Experimentally, unstrained Se (grey (trigonal), P3121) has a band gap of 1.8 eV. HSE06+D3 predicts that gray elemental selenium (+0.75% shear deformation between [0001] and [1-100]) has a computed E_gap of 2.10 eV.
TASK gives C28H30O2S2 (P-1) (at p = 3 GPa) a computed E_gap of 0.68 eV.